Computed values

LAK on r²SCAN geometries gives a Zn atom (neighbours O at 1.94, 2.00 and 2.00 Å; H at 1.61 Å; nearest metal Ga at 2.81 Å; 1.61 Å from the defect) at an O vacancy holding one H (charge -1; as H on metal; the missing O was bonded to 1 In, 1 Ga and 1 Zn; nearest metals In at 1.6 Å, Ga at 1.7 Å, Zn at 2.5 Å, Zn at 2.7 Å and Ga at 3.7 Å) in InGaZnO<sub>4</sub> in the amorphous state (remark: such values missed their lab check; a learned potential made the glass; metals trap two of the electrons, and in HSE06 such forms are almost never as stable as charge +1) a C_Q (e²qQ/h) of ⁶⁷Zn of 17.8 MHz and a η<sub>Q</sub> of 0.71.